Within G0W0@r2SCAN, antifluorite K2S (at the r2SCAN+rVV10 geometry) is found to have a theoretical energy band gap of 4.43 eV.